Simulation summary

compound & space group & system & method & DOS within ~0.4 eV of E$_F$ [states/eV per atom] \\
\hline
Si4C3Ge & P-43m & P substituting for C, 1 in 12 & PBE+rVV10L & 0.054 \\